compound, system, functional, remark, total energy difference with respect to the wurtzite-phase film [meV per formula unit]
layered hexagonal (held flat) AlN with Y on 8.33% of the cation sites, "clamped to the wurtzite phase's (0001) plane at +2% biaxial strain, one quasi-random Al44Y4N48 cell", r²SCAN+rVV10, not checked against measurements, 270.4